Calculated properties

SiSn (P-6m2), -0.8% biaxial strain in the (0001) plane by LDA -> volume 26 Å³/atom
GeNNaO (R3m) by revPBE -> calculated bandgap energy 0.8 eV